DFT results

hexagonal CrSnO2 (P6_3/mmc, hexagonal), under biaxial strain of -0.75% in the (11-20) plane; PBEsol; largest spin moment on one atom 2.542 μB; energy relative to the unstrained cell 1.213 meV/atom; mean in-plane stress, positive in tension -2.111 GPa
B2 CoGa (Pm-3m), -1% uniaxial strain along [001]; HSE06; lowest optical phonon at the zone centre (negative if imaginary) 241.9 cm⁻¹
tetragonal LiBaN (P4_2/mmc, tetragonal); LDA; lowest optical phonon at the zone centre (negative if imaginary) 92.42 cm⁻¹
KICl2 (R-3m); r2SCAN; energy of formation -1.26 eV per atom
Sc2SSeH2 (P-3m1); MACE-MPA-0+D3(BJ) (machine-learned potential); energy of formation -1.39 eV per atom
monoclinic SrNbP2O8 (C2/m, monoclinic); r2SCAN (remark: without LO-TO splitting); top optical phonon 1198 cm⁻¹
tetragonal CsRbCaBr4 (I4mm, tetragonal); r2SCAN; lowest optical phonon at the zone centre (negative if imaginary) 15.49 cm⁻¹; mean electronic relative permittivity 2.616; long-wavelength refractive index (mean over directions) 1.617; birefringence (extraordinary less ordinary index) -0.002
VCr2 (Fd-3m); PBEsol; density of states within about 0.4 eV of the Fermi level 1.246 states/eV per atom; highest zone-centre vibration of the computed cell 474.6 cm⁻¹
monoclinic In3PAsSb (Cm, monoclinic); r2SCAN; volume 29.6 Å³ per atom
Rb2Au2SeS (Amm2); PET-OMAD-S (machine-learned potential); volume 30.7 Å³ per atom
AuCd-type MoIr, under biaxial strain of +2% in the (001) plane; HSE06 (remark: doubtful: differences from other cells or methods may come from unequal k-meshes, smearings or other settings; without LO-TO splitting); top optical phonon 219 cm⁻¹
hexagonal Na2AuCuTe2 (P-6m2, hexagonal); r2SCAN; volume 25.4 Å³ per atom